Calculated properties

PBE0 run on Zr8GeSi7O32 [I-4] finished: density = 5.31 g cm⁻³, energy relative to the most stable decomposition products = 70 meV/atom
r2SCAN+D4 run on Sb(TeO3)Cl [Pnma] finished: density = 5.03 g cm⁻³, energy relative to the most stable decomposition products = -17 meV/atom
r2SCAN run on Mg2GaSbO6 [R3] finished: density = 5.38 g cm⁻³, energy relative to the most stable decomposition products = 28 meV/atom, atomization energy per atom = 4.87 eV per atom
r2SCAN run on Hf2Zr3Ti [P-6m2] finished: density = 8.50 g cm⁻³, energy relative to the most stable decomposition products = 73 meV/atom, atomization energy per atom = 5.72 eV per atom, total density of states (TDOS) at E_F = 0.73 per eV per atom
r2SCAN+rVV10 run on RbCeCuTe4 [P4/nmm] finished: density = 6.18 g cm⁻³, energy relative to the most stable decomposition products = 4 meV/atom, atomization energy per atom = 3.75 eV per atom, total density of states (TDOS) at E_F = 0.30 per eV per atom
r2SCAN+rVV10 run on TbVO3 [Pnma] finished: density = 7.68 g cm⁻³, energy relative to the most stable decomposition products = -74 meV/atom
r2SCANh run on Ag16Hg7PdGe8S32 [P1] finished: density = 5.49 g cm⁻³, energy relative to the most stable decomposition products = 19 meV/atom
r2SCAN run on Ta4Nb5 [I4/mmm] finished: density = 12.17 g cm⁻³, energy relative to the most stable decomposition products = 3 meV/atom, atomization energy per atom = 7.11 eV per atom, total density of states (TDOS) at E_F = 1.28 per eV per atom
r2SCAN run on orthorhombic dichromium boride, no spin finished: density = 6.88 g cm⁻³, atomization energy per atom = 4.61 eV per atom, total density of states (TDOS) at E_F = 0.827 per eV per atom; vs measured: Cr2B (orthorhombic, Fddd): density = 6.53 g/cm³ (calculated from lattice constants)
r2SCAN+rVV10 run on KRhCd3 [Imma] finished: density = 5.87 g cm⁻³, energy relative to the most stable decomposition products = 73 meV/atom, atomization energy per atom = 2.23 eV per atom, total density of states (TDOS) at E_F = 0.30 per eV per atom
r2SCAN+rVV10 run on LaIn15Sb16 [Cm] finished: density = 5.63 g cm⁻³, energy relative to the most stable decomposition products = 65 meV/atom, atomization energy per atom = 2.97 eV per atom
r2SCAN+rVV10 run on Zn8Te7S [F-43m] finished: density = 5.58 g cm⁻³, energy relative to the most stable decomposition products = 30 meV/atom, atomization energy per atom = 2.69 eV per atom
r2SCAN+rVV10 run on CaPbSe2 [R-3m] finished: density = 6.10 g cm⁻³, energy relative to the most stable decomposition products = 25 meV/atom, atomization energy per atom = 4.16 eV per atom
r2SCAN+rVV10 run on ScPtZn [Cmcm] finished: density = 10.00 g cm⁻³, energy relative to the most stable decomposition products = -64 meV/atom, atomization energy per atom = 5.00 eV per atom, total density of states (TDOS) at E_F = 0.44 per eV per atom
r2SCAN+rVV10 run on Y2RhSi2 [C2/m] finished: density = 5.75 g cm⁻³, energy relative to the most stable decomposition products = -3 meV/atom, atomization energy per atom = 5.87 eV per atom, total density of states (TDOS) at E_F = 0.40 per eV per atom
r2SCAN+rVV10 run on MgCd3Se4 [P-43m] finished: density = 5.06 g cm⁻³, energy relative to the most stable decomposition products = 8 meV/atom, atomization energy per atom = 2.98 eV per atom
r2SCAN run on Bi12MnTa3O28 [P1] finished: density = 9.18 g cm⁻³, energy relative to the most stable decomposition products = 33 meV/atom, atomization energy per atom = 4.82 eV per atom
r2SCAN run on Mn3Sn [Pm-3m] finished: density = 6.94 g cm⁻³, energy relative to the most stable decomposition products = -18 meV/atom, atomization energy per atom = 3.29 eV per atom, total density of states (TDOS) at E_F = 0.51 per eV per atom
r2SCAN+rVV10 run on FeTaSe3 [P2_1/m] finished: density = 7.18 g cm⁻³, energy relative to the most stable decomposition products = 10 meV/atom, atomization energy per atom = 4.95 eV per atom, total density of states (TDOS) at E_F = 0.10 per eV per atom
r2SCAN run on Ga3AlN4 [Pm] finished: density = 5.44 g cm⁻³, energy relative to the most stable decomposition products = 4 meV/atom, atomization energy per atom = 4.78 eV per atom
r2SCAN run on GeV16Si7O56 [R-3] finished: density = 3.02 g cm⁻³, energy relative to the most stable decomposition products = 53 meV/atom, atomization energy per atom = 5.92 eV per atom
r2SCAN run on calcium sulphate (CaSO4) [I4_1/amd] finished: density = 3.05 g cm⁻³, energy relative to the most stable decomposition products = 16 meV/atom, atomization energy per atom = 5.11 eV per atom; vs measured: CaSO4 (Cmcm): cohesive energy = 2887.8 kJ/mol (298.15 K, enthalpy of atomisation at 298 K); CaSO4 (anhydrite, Cmcm): density = 3 g/cm³
r2SCAN run on TiVO3 [R-3] finished: density = 4.74 g cm⁻³, energy relative to the most stable decomposition products = -29 meV/atom, atomization energy per atom = 6.56 eV per atom
r2SCAN+rVV10 run on Bi3FeO7 [C2221] finished: density = 8.89 g cm⁻³, energy relative to the most stable decomposition products = 55 meV/atom, atomization energy per atom = 4.25 eV per atom
r2SCAN+rVV10 run on zinc gallium sulfide (ZnGa2S4) [P-42m] finished: density = 3.87 g cm⁻³, energy relative to the most stable decomposition products = 7 meV/atom, atomization energy per atom = 3.73 eV per atom; vs measured: ZnGa2S4 (defect chalcopyrite, I-4): density = 3.8 g/cm³ (structure assignment uncertain)
r2SCAN run on Sc6Au5Zn [Cmmm] finished: density = 9.48 g cm⁻³, energy relative to the most stable decomposition products = 0 meV/atom, atomization energy per atom = 4.35 eV per atom, total density of states (TDOS) at E_F = 0.58 per eV per atom
r2SCAN+rVV10 run on Li2HgSiSe4 [I-42m] finished: density = 4.92 g cm⁻³, energy relative to the most stable decomposition products = -10 meV/atom, atomization energy per atom = 3.28 eV per atom
r2SCAN+rVV10 run on Tb3Si2S8I [C2/c] finished: density = 4.88 g cm⁻³, energy relative to the most stable decomposition products = -3 meV/atom; vs measured: density = 4.858 g/cm³ (single crystal, calculated from X-ray cell)
r2SCAN run on Cu3Ge [Pm-3m] finished: density = 8.82 g cm⁻³, energy relative to the most stable decomposition products = 34 meV/atom, atomization energy per atom = 3.86 eV per atom, total density of states (TDOS) at E_F = 0.30 per eV per atom
r2SCAN+rVV10 run on Cd2ZnS3 [Cmc2_1] finished: density = 4.66 g cm⁻³, energy relative to the most stable decomposition products = 3 meV/atom, atomization energy per atom = 3.11 eV per atom
r2SCAN run on Sr2PtZn3 [Fmmm] finished: density = 6.49 g cm⁻³, energy relative to the most stable decomposition products = 23 meV/atom, atomization energy per atom = 2.77 eV per atom, total density of states (TDOS) at E_F = 0.45 per eV per atom
r2SCAN+U run on CaCo7B16O32 [C2] finished: density = 4.18 g cm⁻³, energy relative to the most stable decomposition products = 62 meV/atom